Mo(CH3C(CH2)(CH3)N)((CH3)3CN) adsorbed on Mo(111) by rev-vdW-DF2 (remark: this method missed its lab check) => formation energy w.r.t. Mo(s) + CH₄(g) + NH₃(g) + H₂(g) 2.53 eV
Si-terminated hexagonal MoSi₂(101̄1) with adsorbed MoBr₂ by RPBE//rev-vdW-DF2 (remark: the same calculation in rev-vdW-DF2 missed its lab check; some starts fell apart, so it may be short-lived) => formation energy E_f with respect to solid molybdenum and gaseous HBr and H₂ -1.61 eV
F occupying the oxygen site in amorphous 4:2:3 In-Ga-Zn oxide, O site with initial bond lengths O–Zn 1.92, 1.99, 2.00 Å and O–In 2.17 Å, Fermi level at the CBM, chemical potentials from ½F₂ and ½O₂ by DD-PBE0 (remark: a learned potential made the glass; not checked against measurements; one site in one model; includes a lasting rearrangement of the glass) => E^f (q = -1) -0.15 eV
adsorbed CHCHCHCCH on Si-terminated TaSi₂(101̄2) by r²SCAN+rVV10//rev-vdW-DF2 (remark: the same calculation in rev-vdW-DF2 missed its lab check) => formation energy with CH₄(g) and H₂(g) as reference states 5.92 eV
O_i defect in amorphous In-Ga-Zn oxide, cation ratio In:Ga:Zn = 1:2:1, at a site where it rests at charge 0 as a peroxide ion, with O bonded to Zn at 2.04 Å, Zn at 2.04 Å, Zn at 2.05 Å, and O bonded to Ga at 2.01 Å, In at 2.20 Å, Fermi level at the conduction band minimum, against ½O2 by HSE06 (remark: a learned potential made the glass; not checked against measurements, and a related check on crystals missed; a single hole may be bound too weakly; one site in one model) => E^f (q = -1) 0.17 eV
SiHOH* on mixed Ru/Si-terminated RuSi(110) (CsCl structure) by rev-vdW-DF2 (remark: this method missed its lab check) => E_form (ref. H₂O(g), SiH₄(g), H₂(g)) -1.71 eV
H_i near the Si₃N₄/GaN interfaces (polar faces of GaN), 0.9 Å into the amorphous Si3N4 from interface 2, the N face, (000-1), of GaN against Si3N4, bonded to 1 N at charge +1, bonded to 1 Si at charge -1, Fermi level at the VBM of GaN, against H2 molecules by HISS (remark: one site in one model; not checked against measurements) => defect formation energy E_f for q = +1 -3.79 eV, defect formation energy E_f for q = 0 1.44 eV, defect formation energy E_f for q = -1 3.14 eV
BCl adsorbed on Cu(111) by r²SCAN+rVV10//rev-vdW-DF2 (remark: the same calculation in rev-vdW-DF2 missed its lab check) => E_form (ref. BH₃(g), HCl(g), H₂(g)) -1.40 eV
O_i defect in amorphous In-Ga-Zn oxide, cation ratio In:Ga:Zn = 4:1:1, at a site where it rests at charge 0 as a peroxide ion, with O bonded to In at 2.21 Å, In at 2.24 Å, and O bonded to In at 2.16 Å, In at 2.19 Å, In at 2.36 Å, Fermi level at the conduction band minimum, against ½O2 by HSE06 (remark: a learned potential made the glass; not checked against measurements, and a related check on crystals missed; one site in one model) => E^f (q = 0) 0.81 eV, E^f (q = -2) -0.47 eV
N_O in amorphous In-Zn oxide (In:Zn = 1:2), O site initially coordinated by four In (2.11, 2.13, 2.26, 2.32 Å), Fermi level at the CBM, chemical potentials from ½N₂ and ½O₂ by DD-PBE0 (remark: a learned potential made the glass; not checked against measurements, and a related check on crystals missed; a single hole may be bound too weakly; one site in one model) => E^f (q = 0) 5.02 eV
Ru(hfac)(CO) adsorbed on Ru(0001), hfac: hexafluoroacetylacetonate by optB88-vdW//rev-vdW-DF2 (remark: the same calculation in rev-vdW-DF2 missed its lab check) => E_form (ref. Ru(s), CH₄(g), H₂O(g), HF(g), H₂(g)) 9.34 eV
AlH3Cl adsorbed on Rh(111) by RPBE//rev-vdW-DF2 (remark: the same calculation in rev-vdW-DF2 missed its lab check) => formation energy E_f with respect to solid aluminum and gaseous HCl and H₂ -3.47 eV
CNH2 adsorbed on Si-terminated HfSi(210) (axes b < c < a) by r²SCAN+rVV10//rev-vdW-DF2 (remark: the same calculation in rev-vdW-DF2 missed its lab check) => E_form (ref. CH₄(g), NH₃(g), H₂(g)) 1.36 eV
interstitial fluorine in amorphous indium gallium oxide (In:Ga = 1:2), fluoride site at q = -1, F–In bond lengths 2.10 and 2.10 Å, Fermi level at the CBM, referenced to ½F₂ by HSE06 (relaxed in HSE06) (remark: a learned potential made the glass; not checked against measurements; one site in one model) => E^f (q = -1) -3.22 eV
an N vacancy near the interface of SiO2 on the polar faces of GaN, 1.3 Å into the GaN from interface 1, the Ga face, (0001), of GaN against SiO2, at a site bonded to 4 Ga, Fermi level at the VBM of GaN, against N2 molecules by r²SCAN (remark: one site in one model; the defect moves or rebonds away from this site; includes a wider rearrangement of the stack; not converged with the cell's size; not checked against measurements) => defect formation energy E_f for q = +3 -1.58 eV, defect formation energy E_f for q = +2 -0.12 eV
adsorbed CH₃N(CH₂)CH₃ on Al-terminated Al₃Ti(110) by r²SCAN+rVV10//rev-vdW-DF2 (remark: the same calculation in rev-vdW-DF2 missed its lab check) => E_form (ref. CH₄(g), NH₃(g), H₂(g)) 2.33 eV
AlHBr* on γ-TiAl(110) with Al termination by RPBE//rev-vdW-DF2 (remark: the same calculation in rev-vdW-DF2 missed its lab check; some starts fell apart, so it may be short-lived) => formation energy with respect to solid Al and gas-phase HBr -1.71 eV
H(ads) on NiAl(110) with Al/Ni termination and 10.7 O(ads) per nm² already present, surface cell area 0.94 nm² by r²SCAN+rVV10//rev-vdW-DF2 (remark: the same calculation in rev-vdW-DF2 missed its lab check on clean surfaces; the surface itself rearranges) => H₂(g)-referenced formation energy -0.64 eV, change in adsorption energy relative to the clean surface (positive = weaker binding) -0.19 eV
SiBr₂CH₃* on Si-terminated TiSi₂(021) (C49 phase, cell with a < c < b) by optB88-vdW//rev-vdW-DF2 (remark: the same calculation in rev-vdW-DF2 missed its lab check) => formation energy w.r.t. CH₄(g) + SiH₄(g) + HBr(g) + H₂(g) -2.45 eV
interstitial fluorine in amorphous gallium zinc oxide (Ga:Zn = 1:5), at a site where it rests at charge -1 as a fluoride ion, with F bonded to Zn at 2.09 Å, Zn at 2.20 Å, Zn at 2.31 Å, Zn at 2.42 Å, Fermi level at the conduction band minimum, against ½F2 by HISS (remark: a learned potential made the glass; not checked against measurements; one site in one model) => E^f (q = -1) -4.29 eV
fluorine incorporated in place of oxygen in a low-density amorphous InGaZnO₄ network (mass density 5.53 g/cm³), parent site O, CN = 3: Ga 1.85 Å, Zn 1.87 Å, Zn 1.97 Å, Fermi level: CBM, references: ½F₂, ½O₂ by r²SCAN (remark: a learned potential made the glass; not checked against measurements; one site in one model; in a larger cell the conduction band may take its electrons; includes a lasting rearrangement of the glass) => E^f (q = -1) 0.45 eV
Al(CH₃)(ads) on RhAl(110) with Al/Rh termination by RPBE//rev-vdW-DF2 (remark: the same calculation in rev-vdW-DF2 missed its lab check) => formation energy E_f with respect to solid aluminum and gaseous CH₄ and H₂ -0.64 eV
O_i defect in amorphous In-Ga-Zn oxide, cation ratio In:Ga:Zn = 3:1:1, peroxide dumbbell when relaxed at charge 0, O–Ga 2.08 Å and O–In 2.11 Å at one end, O–In 2.18/2.24/2.43 Å at the other, εF at CBM, vs. ½O₂ by HSE06 (remark: a learned potential made the glass; not checked against measurements, and a related check on crystals missed; one site in one model) => E^f (q = 0) 1.09 eV, E^f (q = -2) -0.78 eV
cyclo[CH(Si)CHCHCHCH]* on Si-terminated RhSi(011) (MnP structure, b < a < c) by rev-vdW-DF2 (remark: this method missed its lab check) => E_form (ref. SiH₄(g), CH₄(g), H₂(g)) 4.46 eV
Al(iPr-amd)Cl adsorbed on Al/Co-terminated CoAl(110), iPr-amd: N,N'-diisopropylacetamidinate by optB88-vdW//rev-vdW-DF2 (remark: the same calculation in rev-vdW-DF2 missed its lab check; the program warned about an electronic state) => E_form (ref. Al(s), CH₄(g), NH₃(g), HCl(g), H₂(g)) 1.88 eV
N occupying the oxygen site in amorphous 1:3:2 In-Ga-Zn oxide, O site, pre-defect bonds to Ga of 1.87/1.87/1.88 Å, EF = EC, vs. ½N₂ and ½O₂ by HSE06 (relaxed in HSE06) (remark: a learned potential made the glass; not checked against measurements, and a related check on crystals missed; one site in one model) => E^f (q = +1) 6.33 eV, E^f (q = 0) 4.50 eV, E^f (q = -1) 3.42 eV
CH₃C(ads) on NiSi(111) with Ni/Si termination by RPBE//rev-vdW-DF2 (remark: the same calculation in rev-vdW-DF2 missed its lab check) => formation energy with CH₄(g) and H₂(g) as reference states 2.20 eV
N on O's site in amorphous In-Ga-Zn oxide (In:Ga:Zn = 10:1:1), at an O site originally bonded to Ga at 1.84 Å, Ga at 1.86 Å, Zn at 1.94 Å, Fermi level at the conduction band minimum, against ½N2 and ½O2 by HSE06 (remark: a learned potential made the glass; not checked against measurements, and a related check on crystals missed; a single hole may be bound too weakly; one site in one model; includes a lasting rearrangement of the glass) => E^f (q = 0) 4.14 eV
NH2 adsorbed on Ir(111) precovered with 3.9 NH per nm², 1.03 nm² cell by RPBE//rev-vdW-DF2 (remark: the same calculation in rev-vdW-DF2 missed its lab check on clean surfaces; the layer has a lower arrangement that the search missed; the search may have missed a lower arrangement of the layer) => formation energy with NH₃(g) and H₂(g) as reference states 0.50 eV, change in adsorption energy relative to the clean surface (positive = weaker binding) 0.43 eV
an O vacancy near the interface of SiO2 on the polar faces of 4H-SiC, 5.3 Å into the amorphous SiO2 from interface 2, the C face, (000-1), of 4H-SiC against SiO2, at a site bonded to 2 Si, Fermi level at the VBM of 4H-SiC, against O2 molecules by HISS (remark: one site in one model; not checked against measurements) => defect formation energy E_f for q = +2 4.21 eV, defect formation energy E_f for q = +1 5.64 eV, defect formation energy E_f for q = 0 5.92 eV
H2O impurity (one molecule, intact or as two OH) in amorphous 1:3:6 In-Ga-Zn oxide, at a site beside a void where it rests at charge 0 as two hydroxyls, with O bonded to Zn at 2.02 Å, Zn at 2.12 Å, In at 2.28 Å, and O bonded to Zn at 1.97 Å, Ga at 1.99 Å, Fermi level at the conduction band minimum, against water vapour by r²SCAN (remark: a learned potential made the glass; not checked against measurements, and a related check on crystals missed; without dispersion; one site in one model) => E^f (q = 0) -1.26 eV
F_i defect in amorphous In-Ga-Zn oxide, cation ratio In:Ga:Zn = 5:1:3, site of a twofold-coordinated fluoride anion at charge -1, F–In and F–Zn distances of 2.14 and 2.21 Å respectively, Fermi energy at the conduction band edge, with respect to ½F₂ by HISS (remark: a learned potential made the glass; not checked against measurements; one site in one model) => E^f (q = -1) -3.39 eV